Calculated properties

Task: estimate the DFT-PBEsol result for fluorine on the oxygen site (site 1 of 3) in Mg3MnO4 in Pmmm, No. 47 (substituted fraction x = 1/16).
Answer: calculated largest gap near EF 0.812 eV and calculated gap between the highest occupied and lowest unoccupied levels 0.000 eV

Task: estimate the DFT-PBEsol result for aluminum on the iron site (next to 4 Fe and 8 Mn) in Mn5Fe3 in Cmmm, No. 65 (substituted fraction x = 1/12) (remark: doubtful).
Answer: substitution energy E_sub -0.54 eV

Task: estimate the HISS result for PbTe(11-20) surface in P6_3/mmc, No. 194 (13.5 Å thick).
Answer: valence band maximum below the vacuum level 4.86 eV
In experiments on PbTe (Fm-3m), the ionisation energy is 5 eV (photoemission threshold).

Q: What does DD-r2SCANH give for a neutral Zn-on-Sn antisite (site 2 of 2) in Cd3ZnSn2O8 in Pm (28-atom cell)?
A: The calculated largest gap near EF is 1.124 eV, the calculated gap between the highest occupied and lowest unoccupied levels is 0.000 eV, the total magnetic moment per cell is 2 μ_B and the largest local magnetic moment (spin contribution) is 0.367 μ_B.

Q: What does DFT-PBEsol give for a neutral carbon-on-phosphorus antisite in Sr2Lu2CP2 in P-6m2, No. 187 (28-atom supercell, -0.75% in-plane biaxial strain, (0001)-oriented in the ordered crystal's frame)?
A: The DOS near EF (about ±0.4 eV) is 0.490 states/eV per atom.

Task: estimate the DFT (r2SCAN) result for N substituting for O (next to 2 Ti and 1 W) in WTiO4 in I-4m2 (12.5% N) (remark: doubtful: the cells may differ in a second way, such as a distortion that only some of them made, so their differences needn't come from the stated change).
Answer: DOS near EF (about ±0.4 eV) 0.153 states/eV per atom

Task: estimate the MACE-MPA-0 (machine-learned potential) result for Cu6TaVTe8 in P-4m2, No. 115.
Answer: Hill shear modulus 20.37 GPa, Young's modulus E in the Hill approximation 49.43 GPa, elastic stiffness coefficient c11 56.62 GPa, elastic stiffness coefficient c12 13.13 GPa, elastic stiffness coefficient c13 16.30 GPa and elastic stiffness coefficient c33 53.63 GPa

Task: estimate the hybrid DFT (HSE06) result for VPd5Au2(100) surface in I4/mmm, No. 139 (9.8 Å thick) (remark: doubtful).
Answer: work function φ 4.92 eV

Task: estimate the DFT (r2SCAN) result for a (110) film of MnRhTe (about 11 Å thick (on the ordered crystal's own axes)).
Answer: magnetic moment 1.36 μB/atom

Q: What does AM05 give for ZrCr5MoP4 in Amm2, No. 38?
A: The magnetic moment is 0.11 μB/atom.

Task: estimate the vdW-DF3-opt2 result for a film with its surfaces parallel to the (11-20) planes of Mo2C (approx. thickness 10 Å, W instead of the outermost Mo).
Answer: work function φ 4.61 eV

Q: What does rMS-RPBEl give for a neutral missing barium atom in BaVO2H in P4/mmm, No. 123 (30-atom supercell, referenced to the pure elements) (remark: doubtful: it includes the strain energy of another functional's geometry)?
A: The ΔEf is 3.86 eV.